Computed values

According to r²SCAN+rVV10, Ba8PtRh2 in C2/m has a plasma frequency ωp of 1.88 eV, a root mean square (RMS) electron velocity on the Fermi surface of 2.99 ×10⁵ m/s, a ρλ of 43.7 ×10⁻¹⁶ Ω m², a ħω_p,min of 1.69 eV, an ωp,max of 2.10 eV and a ρλ product along the best axis of 36.2 ×10⁻¹⁶ Ω m².
At the r2SCAN level, AuSb3Zr5 in P63/mcm shows a plasma frequency ωp of 2.76 eV, a root mean square (RMS) electron velocity on the Fermi surface of 4.05 ×10⁵ m/s, a ρλ of 27.8 ×10⁻¹⁶ Ω m², a ħω_p,min of 2.18 eV, an ωp,max of 3.66 eV and a ρλ product along the best axis of 17.0 ×10⁻¹⁶ Ω m².
According to r2SCAN, Mg3Pd12Sn in P4/mmm has a plasma frequency ωp of 3.84 eV, a root mean square (RMS) electron velocity on the Fermi surface of 3.45 ×10⁵ m/s, a ρλ of 14.3 ×10⁻¹⁶ Ω m², a ħω_p,min of 3.16 eV, an ωp,max of 4.14 eV and a ρλ product along the best axis of 12.5 ×10⁻¹⁶ Ω m².
According to r2SCAN, VCoRh in Cm has a plasma frequency ωp of 3.40 eV, a root mean square (RMS) electron velocity on the Fermi surface of 2.90 ×10⁵ m/s, a ρλ of 13.5 ×10⁻¹⁶ Ω m², a ħω_p,min of 3.00 eV, an ωp,max of 3.62 eV and a ρλ product along the best axis of 12.2 ×10⁻¹⁶ Ω m².
According to r2SCAN, B6Fe12La in R-3m has a plasma frequency ωp of 2.94 eV, a root mean square (RMS) electron velocity on the Fermi surface of 2.36 ×10⁵ m/s, a ρλ of 16.3 ×10⁻¹⁶ Ω m², a ħω_p,min of 2.80 eV, an ωp,max of 3.20 eV and a ρλ product along the best axis of 12.7 ×10⁻¹⁶ Ω m².
At the r2SCAN level, PtSn2Y2 in C2/m shows a plasma frequency ωp of 2.65 eV, a root mean square (RMS) electron velocity on the Fermi surface of 3.50 ×10⁵ m/s, a ρλ of 27.7 ×10⁻¹⁶ Ω m², a ħω_p,min of 2.19 eV, an ωp,max of 3.00 eV and a ρλ product along the best axis of 23.8 ×10⁻¹⁶ Ω m².
At the r2SCAN level, Ru4SnTa3 in Pmmm shows a plasma frequency ωp of 4.31 eV, a root mean square (RMS) electron velocity on the Fermi surface of 3.84 ×10⁵ m/s, a ρλ of 10.8 ×10⁻¹⁶ Ω m², a ħω_p,min of 2.26 eV, an ωp,max of 5.96 eV and a ρλ product along the best axis of 5.65 ×10⁻¹⁶ Ω m².
According to r2SCAN, Ca2Ga3Pt in P63/mmc has a plasma frequency ωp of 3.52 eV, a root mean square (RMS) electron velocity on the Fermi surface of 5.12 ×10⁵ m/s, a ρλ of 22.9 ×10⁻¹⁶ Ω m², a ħω_p,min of 2.70 eV, an ωp,max of 3.87 eV and a ρλ product along the best axis of 20.5 ×10⁻¹⁶ Ω m².
According to r2SCAN, YB2C2 in P4/mbm has a plasma frequency ωp of 5.20 eV, a root mean square (RMS) electron velocity on the Fermi surface of 7.59 ×10⁵ m/s, a ρλ of 15.0 ×10⁻¹⁶ Ω m², a ħω_p,min of 5.11 eV, an ωp,max of 5.24 eV and a ρλ product along the best axis of 14.1 ×10⁻¹⁶ Ω m².
At the r2SCAN level, La3CoSn7 in Amm2 shows a plasma frequency ωp of 3.13 eV, a root mean square (RMS) electron velocity on the Fermi surface of 5.19 ×10⁵ m/s, a ρλ of 28.1 ×10⁻¹⁶ Ω m², a ħω_p,min of 1.58 eV, an ωp,max of 3.79 eV and a ρλ product along the best axis of 20.2 ×10⁻¹⁶ Ω m².
According to r2SCAN, Al3Ga8 in C2/m has a plasma frequency ωp of 10.88 eV, a root mean square (RMS) electron velocity on the Fermi surface of 14.5 ×10⁵ m/s, a ρλ of 6.34 ×10⁻¹⁶ Ω m², a ħω_p,min of 10.42 eV, an ωp,max of 11.13 eV and a ρλ product along the best axis of 6.05 ×10⁻¹⁶ Ω m².
According to r2SCAN, Au3Sn4 in C2/m has a plasma frequency ωp of 6.26 eV, a root mean square (RMS) electron velocity on the Fermi surface of 10.2 ×10⁵ m/s, a ρλ of 13.8 ×10⁻¹⁶ Ω m², a ħω_p,min of 5.41 eV, an ωp,max of 6.66 eV and a ρλ product along the best axis of 12.2 ×10⁻¹⁶ Ω m².
According to r²SCAN+rVV10, AsSe5Y5 in C2/m has a plasma frequency ωp of 3.63 eV, a root mean square (RMS) electron velocity on the Fermi surface of 6.85 ×10⁵ m/s, a ρλ of 26.4 ×10⁻¹⁶ Ω m², a ħω_p,min of 3.11 eV, an ωp,max of 4.04 eV and a ρλ product along the best axis of 22.0 ×10⁻¹⁶ Ω m².
According to r2SCAN, LiPd2Tl in I4/mmm has a plasma frequency ωp of 6.58 eV, a root mean square (RMS) electron velocity on the Fermi surface of 10.7 ×10⁵ m/s, a ρλ of 12.3 ×10⁻¹⁶ Ω m², a ħω_p,min of 5.48 eV, an ωp,max of 8.37 eV and a ρλ product along the best axis of 7.77 ×10⁻¹⁶ Ω m².
According to r2SCAN, MnNb3Ta4 in P4/mmm has a plasma frequency ωp of 6.72 eV, a root mean square (RMS) electron velocity on the Fermi surface of 5.34 ×10⁵ m/s, a ρλ of 6.19 ×10⁻¹⁶ Ω m², a ħω_p,min of 4.53 eV, an ωp,max of 7.58 eV and a ρλ product along the best axis of 4.89 ×10⁻¹⁶ Ω m².
According to r2SCAN, AgAuBaZn in R3m has a plasma frequency ωp of 4.93 eV, a root mean square (RMS) electron velocity on the Fermi surface of 7.12 ×10⁵ m/s, a ρλ of 15.9 ×10⁻¹⁶ Ω m², a ħω_p,min of 3.11 eV, an ωp,max of 5.63 eV and a ρλ product along the best axis of 13.0 ×10⁻¹⁶ Ω m².
According to r2SCAN, CuGaPdRh in F-43m has a plasma frequency ωp of 5.29 eV, a root mean square (RMS) electron velocity on the Fermi surface of 8.70 ×10⁵ m/s and a ρλ of 15.3 ×10⁻¹⁶ Ω m².
According to r2SCAN, CaCoGe2Mn in I-4m2 has a plasma frequency ωp of 2.88 eV, a root mean square (RMS) electron velocity on the Fermi surface of 4.14 ×10⁵ m/s, a ρλ of 25.4 ×10⁻¹⁶ Ω m², a ħω_p,min of 2.86 eV, an ωp,max of 2.93 eV and a ρλ product along the best axis of 25.4 ×10⁻¹⁶ Ω m².
According to r2SCAN, BaZr2F11 in Ibam has a plasma frequency ωp of 0.52 eV, a root mean square (RMS) electron velocity on the Fermi surface of 0.46 ×10⁵ m/s, a ρλ of 93.4 ×10⁻¹⁶ Ω m², a ħω_p,min of 0.21 eV, an ωp,max of 0.77 eV and a ρλ product along the best axis of 47.9 ×10⁻¹⁶ Ω m².
At the r2SCAN level, C3In3Nb2Ta4 in C2/c shows a plasma frequency ωp of 4.02 eV, a root mean square (RMS) electron velocity on the Fermi surface of 4.91 ×10⁵ m/s, a ρλ of 16.1 ×10⁻¹⁶ Ω m², a ħω_p,min of 2.84 eV, an ωp,max of 4.50 eV and a ρλ product along the best axis of 13.2 ×10⁻¹⁶ Ω m².
According to r2SCAN, CoMn2Mo in Fm-3m has a plasma frequency ωp of 3.85 eV, a root mean square (RMS) electron velocity on the Fermi surface of 4.19 ×10⁵ m/s, a ρλ of 14.9 ×10⁻¹⁶ Ω m² and a current spin polarization of 52 %.
According to r2SCAN, CuPPd in F-43m has a plasma frequency ωp of 7.59 eV, a root mean square (RMS) electron velocity on the Fermi surface of 8.15 ×10⁵ m/s and a ρλ of 7.00 ×10⁻¹⁶ Ω m².
At the r²SCAN+rVV10 level, Pu3Sb in Pm-3m shows a plasma frequency ωp of 3.13 eV, a root mean square (RMS) electron velocity on the Fermi surface of 1.71 ×10⁵ m/s, a ρλ of 13.8 ×10⁻¹⁶ Ω m² and a current spin polarization of -45 %.
At the r2SCAN level, CuPd9Zr2 in P4/mmm shows a plasma frequency ωp of 3.65 eV, a root mean square (RMS) electron velocity on the Fermi surface of 3.97 ×10⁵ m/s, a ρλ of 18.3 ×10⁻¹⁶ Ω m², a ħω_p,min of 1.75 eV, an ωp,max of 4.30 eV and a ρλ product along the best axis of 14.3 ×10⁻¹⁶ Ω m².
At the r2SCAN level, CaNi2Cu in R-3m shows a plasma frequency ωp of 3.05 eV, a root mean square (RMS) electron velocity on the Fermi surface of 2.93 ×10⁵ m/s, a ρλ of 16.5 ×10⁻¹⁶ Ω m², a ħω_p,min of 2.58 eV, an ωp,max of 3.26 eV and a ρλ product along the best axis of 14.4 ×10⁻¹⁶ Ω m².
According to r2SCAN, Ni2RuW in P4/mmm has a plasma frequency ωp of 4.27 eV, a root mean square (RMS) electron velocity on the Fermi surface of 3.67 ×10⁵ m/s, a ρλ of 11.6 ×10⁻¹⁶ Ω m², a ħω_p,min of 4.17 eV, an ωp,max of 4.47 eV and a ρλ product along the best axis of 11.2 ×10⁻¹⁶ Ω m².
According to r2SCAN, HfMn4In in F-43m has a plasma frequency ωp of 2.09 eV, a root mean square (RMS) electron velocity on the Fermi surface of 1.88 ×10⁵ m/s and a ρλ of 22.7 ×10⁻¹⁶ Ω m².
According to r²SCAN+rVV10, AsNi2Se3 in P-3m1 has a plasma frequency ωp of 4.42 eV, a root mean square (RMS) electron velocity on the Fermi surface of 5.02 ×10⁵ m/s, a ρλ of 14.1 ×10⁻¹⁶ Ω m², a ħω_p,min of 3.46 eV, an ωp,max of 4.83 eV and a ρλ product along the best axis of 12.1 ×10⁻¹⁶ Ω m².
According to r2SCAN, Rh2GaAl8 in C2/m has a plasma frequency ωp of 4.49 eV, a root mean square (RMS) electron velocity on the Fermi surface of 7.12 ×10⁵ m/s, a ρλ of 18.8 ×10⁻¹⁶ Ω m², a ħω_p,min of 3.92 eV, an ωp,max of 5.01 eV and a ρλ product along the best axis of 14.3 ×10⁻¹⁶ Ω m².
At the r2SCAN level, Ca3InMg2 in P4/mmm shows a plasma frequency ωp of 4.95 eV, a root mean square (RMS) electron velocity on the Fermi surface of 6.95 ×10⁵ m/s, a ρλ of 14.8 ×10⁻¹⁶ Ω m², a ħω_p,min of 4.40 eV, an ωp,max of 5.21 eV and a ρλ product along the best axis of 13.2 ×10⁻¹⁶ Ω m².
According to r2SCAN, CaAu2Al3 in C2/m has a plasma frequency ωp of 4.88 eV, a root mean square (RMS) electron velocity on the Fermi surface of 6.97 ×10⁵ m/s, a ρλ of 15.0 ×10⁻¹⁶ Ω m², a ħω_p,min of 3.90 eV, an ωp,max of 5.80 eV and a ρλ product along the best axis of 11.3 ×10⁻¹⁶ Ω m².
According to r2SCAN, B2PTa3 in P63/mmc has a plasma frequency ωp of 2.68 eV, a root mean square (RMS) electron velocity on the Fermi surface of 4.41 ×10⁵ m/s, a ρλ of 32.0 ×10⁻¹⁶ Ω m², a ħω_p,min of 2.25 eV, an ωp,max of 3.38 eV and a ρλ product along the best axis of 21.4 ×10⁻¹⁶ Ω m².